First-principles data

We ran r²SCAN on Li2Cd2O3 (space group C2/m) and found that its net magnetic moment is 0.00 μB/atom.

When SrIrAl4Ge2 (space group No. 123) (non-spin-polarized) is calculated with r²SCAN, the volume is 19.0 Å³/atom.

When Pd5Ga2 (space group Pnma) is calculated with r²SCAN, the bulk modulus is 169 GPa.

We ran r²SCAN+rVV10 on Tl2HfSeS2 (space group No. 11) and found that its calculated least direct gap is 1.04 eV.